DFT results

Within ωB97M-V//ωB97X-D3(BJ), the gas-phase fragmentation of the BeBr anion to Br⁻ and neutral Be (remark: not checked against measurements) is found to have an E$_{diss}$ at 0 K of 1.12 eV.
A W substitutional on Hf adjacent to an O monovacancy in monoclinic hafnium oxide (most stable geometry for each charge state) was studied in HSE06 (remark: the supercell may bias an open shell's anisotropy; not checked against measurements), where its rate of change of formation energy with (001) in-plane biaxial tensile strain at charge 0 equals 71 meV/% and its ∂E$_{form}$/∂ε for [100] uniaxial loading with free lateral relaxation, tensile strain positive, charge 0 equals 20 meV/%.
Within LAK + Landauer transport, phosphorus at a Σ7 (321)[$\bar{1}$11] symmetrical tilt grain boundary in body-centered cubic molybdenum (on Mo sites, solute coverage 5.38 atoms/nm²) (remark: the same calculation in r2SCAN missed its lab check on pure metals' clean boundaries; the solute changed the boundary's structure; may not be converged) is found to have an additional specific resistance due to the solute of 0.379 fΩ m², an areal resistance of 1.18 fΩ m², a mean probability of electron backscattering at the interface of 57.5 % and an areal Landauer conductance of 0.4870 ×10¹⁵ S/m².
As on O's site in α-quartz SiO2 (space group P3221) was studied in r2SCAN with HSE06 band edges (remark: the host's gap may be too narrow; this method missed its lab check), where its ε(1+/0) − E$_{v}$ equals 2.48 eV, its E$_{c}$ − ε(1+/0) equals 5.31 eV, its ε(0/1−) − E$_{v}$ equals 5.18 eV and its E$_{c}$ − ε(0/1−) equals 2.61 eV.
Within ωB97M-V//ωB97X-D3(BJ), the gas-phase dissociation SrCp → Sr + Cp (remark: not checked against measurements) is found to have a 0 K bond dissociation energy of 2.87 eV.
Within LDA, polar orthorhombic (Pca21) HfO$_{2}$ with Sc on 6.25% of the cation sites and Ta on 6.25% of the cation sites (stress-free, single Hf$_{28}$Sc$_{2}$Ta$_{2}$O$_{64}$ special quasirandom structure, collective polarization reversal through the nonpolar tetragonal intermediate) (remark: not checked against measurements) is found to have a ΔE$_{sw}$ (switching barrier) of 79.2 meV per formula unit, a relative energy of the reversed state (initial state = 0, dopants not redistributed) of -1.1 meV per formula unit and a P$_{s}$ along c (ΔP/2) of 57.3 μC cm⁻².
Within r2SCAN+rVV10, wurtzite Al$_{0.75}$Sc$_{0.25}$N alloyed with Ga at 16.7% of the cation sites (film orientation (0001), +2% biaxial strain, Al$_{28}$Sc$_{12}$Ga$_{8}$N$_{48}$ simulation cell, one quasi-random structure) is found to have a calculated density of 3.762 g/cm^3, an effective frequency of polar phonons polarized perpendicular to c of 582 cm-1 and a c-axis effective polar phonon wavenumber of 475 cm-1.
A C atom (in C3H9Si; bonded to 3 H and Si; one of 3 alike) of the adsorbed product of the step SiMe3Cl → SiMe3* + Cl* on p(2×2) asymmetric-dimer reconstruction of clean Si(100) (adsorbed at an areal density of 0.85/nm²) was studied in HSE06 ΔSCF on r2SCAN+rVV10 geometries (remark: its lab check passed, but had no case like this; the product may have lower forms), where its C 1s BE (vs. E$_{vac}$ of the adsorbate-free surface, one-point calibration to experiment) equals 289.00 eV.
Within r2SCAN+rVV10, an inhibitor layer of butanethiol (bound by BuSH → C4H9S* + H*) on clean (100) surface of TiC (1.21 nm² supercell, coverage of 0.8 molecules/nm²) is found to have a work function φ of 3.60 eV.
an isolated Mo⁰–Au⁰ atom pair (lowest state found, classical two-body scattering using the repulsive portion of V(R), COM collision energy) was studied in scalar-relativistic LDA (remark: not checked against measurements), where its momentum-transfer cross section at 100 eV equals 5.14 Å², its momentum-transfer cross section at 300 eV equals 3.40 Å², its momentum-transfer cross section at 1000 eV equals 2.01 Å² and its momentum-transfer cross section at 3000 eV equals 1.13 Å².
An O atom (bonded to 2 In and 1 Zn; 3.99 Å from the defect) at an O vacancy holding two H (charge 0; as two H on metals; the missing O was bonded to 2 Ga and 1 Zn; nearest metals Ga at 1.7 Å, Ga at 1.9 Å, Zn at 3.4 Å, In at 3.9 Å and Ga at 4.1 Å) in low-density a-InGaZnO$_{4}$ (ρ = 5.24 g/cm³) was studied in r²SCAN (remark: such values missed their lab check; a learned potential made the glass), where its ¹⁷O quadrupole coupling constant (C_Q) equals 5.42 MHz and its electric-field-gradient (EFG) asymmetry η equals 0.88.
Within rev-vdW-DF2, the decomposition of surface-bound NiHCl to surface-bound NiCl and hydrogen adatom on Ni(111) (remark: this method missed its lab check) is found to have an activation energy from the adsorbed reactant of 0.23 eV.
the gas-phase reaction InHCl2 → InCl2 + H was studied in PBE0-D3(BJ) (remark: not checked against measurements), where its bond dissociation enthalpy, ΔH_298 equals 269.5 kJ/mol and its reaction entropy at 298 K and 1 bar equals 114 J/(mol K).
Within r2SCAN ΔSCF, an In atom (with a share of the trapped electrons; neighbours O at 2.10, 2.12, 2.13 and 2.42 Å; nearest metal In at 2.67 Å; 2.7 Å from the defect) at interstitial H (charge -1; as a hydroxyl; nearest metals Zn at 2.5 Å, Ga at 2.6 Å, Zn at 2.6 Å, Zn at 2.6 Å and In at 2.7 Å) in amorphous phase of In-Ga-Zn-O with 3:1:2 cation stoichiometry (remark: not checked against measurements; a learned potential made the glass; it may ionize in a larger cell; metals trap two of the electrons, and in HSE06 such forms are almost never as stable as charge +1; includes a lasting rearrangement of the glass; without the cell's charged background, about 0.2 eV higher per unit of positive charge) is found to have an In 3d chemical shift in binding energy, referenced to the average of all In sites in the defect-free film of -0.10 eV.
A Pt substitutional on Ti in TiSi$_{2}$ (titanium disilicide) (space group #70) (lattice parameters ordered a < b < c) was studied in PBEsol + defect scattering theory (remark: not checked against measurements), where its Δρ$_{0}$,avg/c in the dilute limit equals 36.2 μΩ cm per at.%.
Within HSE06, a Ga substitutional on Si in 4H-silicon carbide (4H polytype, charge 0, spin 1/2, on the hexagonal site of Si, about C1 symmetry, nucleus: C with 3 Si at 1.85 to 1.87 Å and 1 Ga at 2.01 Å, 3.26 Å from the atom with the most spin) is found to have a smallest-magnitude principal value of the ¹³C hyperfine tensor of -2.96 MHz, a principal ¹³C hyperfine coupling constant of intermediate magnitude of -3.14 MHz, a largest-magnitude principal component of the carbon-13 HFC tensor of 37.3 MHz and a core polarisation term of the ¹³C isotropic HFCC of -15.6 MHz.
Within PBEsol on rescaled r2SCAN geometries, a self-supporting film (orientation (110), thickness 1.05 nm) of RhAl (rhodium aluminide) (space group #221) (thickness: 5 atomic layers, top-side adsorbate: ordered Cl at 8 atoms/nm², temperature: 300 K, transport direction: [1$\bar{1}$0]) (remark: not checked against measurements; the adsorbed atoms are so close that they probably repel and overlap) is found to have a Sharvin conductance per unit width of 4.56 G₀/nm, a specific ballistic conductance G$_{b}$/A of 0.336 ×10¹⁵ S/m², a ballistic G/A as a fraction of the bulk value of 0.795, a (σ/τ)/(σ/τ)_bulk at equal constant τ of 0.515 and a fraction of the adsorbate-free film's ballistic conductance along the same lattice direction of 0.865.
O on N's site next to interstitial F in wurtzite GaN (space group P63mc) (charge +1, spin 1/2, about C1 symmetry, nucleus: Ga with 4 N at 1.94 to 1.95 Å, 1.95 Å from the atom with the most spin) was studied in DD-PBE0 on HSE06 geometries (remark: this charge is never the stable one), where its ⁶⁹Ga quadrupolar coupling constant C$_{Q}$ equals 15.9 MHz and its N↑ − N↓ in the atom's Voronoi cell equals -0.007 electrons.
Within r2SCAN ΔSCF on r2SCAN+rVV10 geometries, a C atom (in C6H15NSi; bonded to 3 H and C; one of 4 alike) of reacted SiH3(NiPr2) (split into C6H15NSi (on Al and Ru) and 2 × H (on Ru)) on bare RuAl (110) substrate (adsorbed at an areal density of 1.00/nm²) (remark: not checked against measurements; other products may be lower) is found to have an initial-state contribution to the C 1s core-level shift relative to C bonded to 3 H and C in gas-phase SiH$_{3}$(NiPr$_{2}$) (work function of the adsorbate-free surface added) of 1.08 eV.
the reaction dmap* → CH3N(CH3)CH2C(CH3)O* + H* on Ni/Si-terminated NiSi(111) precovered with 10.4 O per nm² (1.16 nm² cell, dmap: 1-dimethylamino-2-propoxide) was studied in harmonic transition-state theory on RPBE//rev-vdW-DF2 (remark: the surface itself rearranges; the layer rearranges into a lower form than its reference; the layer has a lower arrangement that the search missed; the search may have missed a lower arrangement of the layer; may include a further rebuilding of the surface; may be too fast, as any rise to the separated fragments isn't counted), where its base-10 logarithm of the per-site reverse rate constant in s⁻¹ at 300 °C and unit coverages equals -3.1.
Within LAK on r2SCAN geometries, an In atom (bonded to 6 O; to 5 O without the defect; 3.37 Å from the defect) at an O vacancy (charge +2; the missing O was bonded to 3 In; nearest metals In at 2.3 Å, In at 2.3 Å, In at 2.5 Å, In at 3.1 Å and In at 3.2 Å) in amorphous phase of In-Ga-Zn-O with 10:1:1 cation stoichiometry (remark: such values missed their lab check, which had only other elements; a learned potential made the glass) is found to have a ¹¹⁵In quadrupolar coupling constant C_Q of 92 MHz.
Within r2SCAN with spin–orbit coupling, LuPdAl (space group #189) (remark: not checked against measurements; the lattice has imaginary phonons at 295 K in one or more functionals) is found to have a (ρ₀λ)_a, constant mean free path of 17.8 ×10⁻¹⁶ Ω m², a resistivity–mean free path product for transport along c, constant-λ approximation of 7.80 ×10⁻¹⁶ Ω m² and a direction-averaged ρ₀λ product (constant mean free path approximation) of 12.5 ×10⁻¹⁶ Ω m².
Within r2SCAN with semicore states, an O atom (bonded to 4 In at 2.13 to 2.39 Å) in amorphous phase of In-Ga-Zn-O with 3:1:1 cation stoichiometry (melt-quench model no. 4, without defects) (remark: such values missed their lab check; a learned potential made the glass) is found to have a ¹⁷O quadrupole coupling constant (C_Q) of 1.16 MHz.
Within HSE06 on r2SCAN geometries, an excess Li atom in non-crystalline CaMgSi$_{2}$O$_{6}$ (Fermi level in the centre of the gap) (remark: not checked against measurements; a learned potential made the glass) is found to have a thermodynamically stable charge state of 1 e.
Within rev-vdW-DF2, H$_{2}$* → 2 H* on the Si-terminated (111) surface of NiSi$_{2}$ (remark: not checked against measurements) is found to have a reaction energy at infinite separation of the adsorbed species of -0.52 eV.
CH$_{3}$CHC* → CH$_{2}$CHC* + H* on the Mo/N-terminated β-Mo$_{2}$N(001) surface was studied in RPBE//rev-vdW-DF2 (remark: not checked against measurements; the program warned about an electronic state), where its reaction energy at infinite separation of the adsorbed species equals 0.21 eV.
Within rev-vdW-DF2//r2SCAN+rVV10, the reaction CoI2* → Co vacancy + CoI2(g) at a top Co atom (originally bonded to 5 Cl) on CoCl2(10-14) (1.49 nm² cell) (remark: not checked against measurements) is found to have a desorption energy (E$_{des}$) of the etch product of 2.17 eV.
An O monovacancy in A-type lanthanum oxide (charge -2, spin 1, on the O site with 4 La at a mean 2.39 Å, about C3v symmetry, nucleus: La with 7 O at 2.37 to 2.77 Å, 6.02 Å from the atom with the most spin) was studied in DD-PBE0 on HSE06 geometries (remark: hardly checked against measurements for such a metal; the orbital term is left out, and may be large; the isotropic part lacks core polarization), where its ¹³⁹La Fermi contact hyperfine coupling equals -59.4 MHz and its b(¹³⁹La) (A∥ = a$_{iso}$ + 2b) equals -5.66 MHz.
gaseous RhMeCl2 (name: dichloro(methyl)rhodium) was studied in ωB97M-V//ωB97X-D3(BJ) (remark: not checked against measurements; a ground state's spin is unsure), where its IE_v equals 9.77 eV, its IP_ad equals 9.52 eV, its EA_v equals 3.21 eV and its adiabatic electron affinity E$_{ea}$ equals 3.41 eV.
an isolated Se⁰–Mo⁰ atom pair (lowest electronic state located, positive if the negative end points away from Mo) was studied in scalar-relativistic r2SCAN, where its dipole moment at a separation of 0.7 Å equals -3.01 D, its dipole moment at a separation of 0.8 Å equals -3.27 D, its dipole moment at a separation of 0.9 Å equals -3.20 D, its dipole moment at a separation of 1 Å equals -2.41 D, its dipole moment at a separation of 1.1 Å equals -0.97 D and its dipole moment at a separation of 1.2 Å equals -0.95 D.
A N-on-O antisite adjacent to an O monovacancy in sinoite (disilicon dinitride oxide) (charge 0, spin 1/2, about Cs symmetry, nucleus: Si with 3 N at 1.75 to 1.77 Å, 3.02 Å from the atom with the most spin, mean of 2 alike) was studied in HSE06 (remark: the isotropic part lacks core polarization), where its smallest-magnitude principal value of the ²⁹Si hyperfine tensor equals 1.42 MHz, its ²⁹Si principal hyperfine coupling constant (intermediate in magnitude) equals 2.76 MHz and its silicon-29 hyperfine interaction along the principal axis of strongest coupling equals 3.09 MHz.
Within ωB97M-V//ωB97X-D3(BJ), the gas-phase dissociation BMe2(NH3) → BMe(NH3) + CH3 (remark: not checked against measurements) is found to have a 0 K bond dissociation energy of 3.60 eV.